Computed values

According to AFQMC on cohesion (against r²SCAN), Ti3SnO8 (space group Cmmm) has a correction by AFQMC to the cohesive energy of -0.11 eV per atom.

At the AFQMC on cohesion (against r²SCAN) level, Zr3SiO8 (space group I-42m, no. 121) shows a correction by AFQMC to the cohesive energy of 0.10 eV per atom.

According to AFQMC on cohesion (against r²SCAN), GaZnAgS3 (space group Cm, no. 8) has a correction by AFQMC to the cohesive energy of 0.07 eV per atom.

At the AFQMC on cohesion (against r²SCAN) level, Li2GeTeO6 (space group R3, no. 146) shows a correction by AFQMC to the cohesive energy of 0.01 eV per atom.

At the AFQMC on cohesion (against r²SCAN) level, chalcopyrite ZnSiAs2 shows a correction by AFQMC to the cohesive energy of 0.02 eV per atom.

According to AFQMC on cohesion (against r²SCAN+rVV10), Sr2TeF2 (space group I4/mmm, no. 139) has a correction by AFQMC to the cohesive energy of -0.18 eV per atom.

According to AFQMC on cohesion (against r²SCAN), NaAl(CO3)(OH)2 (space group Imma, no. 74) has a correction by AFQMC to the cohesive energy of -0.03 eV per atom.

According to AFQMC on cohesion (against r²SCAN), In2MgN2 (space group R-3m, no. 166) has a correction by AFQMC to the cohesive energy of 0.08 eV per atom.